Calculated properties

At the r2SCAN meta-GGA level, cubic Ba₂HfSnO₆ in Fm3̄m, #225 shows a magnetic moment per atom of 0.00 Bohr magnetons per atom. According to r²SCAN+rVV10, orthorhombic KBiO₂ in Fdd2, #43 has a magnetic moment per atom of 0.00 Bohr magnetons per atom. According to r2SCAN meta-GGA, tetragonal Ag₂CdO₄ in I4₁/a, #88 has a magnetic moment per atom of 0.00 Bohr magnetons per atom. According to r²SCAN+D4, tetragonal TaSbO₃ in I4̄, #82 has a magnetic moment per atom of 0.00 Bohr magnetons per atom. According to r²SCAN+rVV10, orthorhombic LiAuSe in Cmcm, #63 has a magnetic moment per atom of 0.00 Bohr magnetons per atom. According to r²SCAN+U, NiTc2O5 in Cc has a magnetic moment per atom of 0.25 Bohr magnetons per atom. According to r2SCAN meta-GGA, hexagonal CeTiB₄ in P6/mmm, #191 has a magnetic moment per atom of 0.00 Bohr magnetons per atom. According to r2SCAN meta-GGA, hexagonal Zr₅GaGe₃ in P6₃/mcm, #193 has a magnetic moment per atom of 0.00 Bohr magnetons per atom. According to r²SCAN+rVV10, CuClF in Pmmn (remark: the magnetic order is undecided) has a magnetic moment per atom of 0.00 Bohr magnetons per atom. According to r2SCAN meta-GGA, orthorhombic CeCuSi₂ in Cmcm, #63 has a magnetic moment per atom of 0.00 Bohr magnetons per atom. According to r2SCAN meta-GGA, triclinic HgAuF₄ in P1̄, #2 has a magnetic moment per atom of 0.00 Bohr magnetons per atom. According to optB86b-vdW, RhOCl in Pmmn has a magnetic moment per atom of 0.00 Bohr magnetons per atom.